Calculated properties

[DFT-r2SCAN] Hf6C5O (space group C2/m): net spin moment = 0.00 Bohr magnetons per atom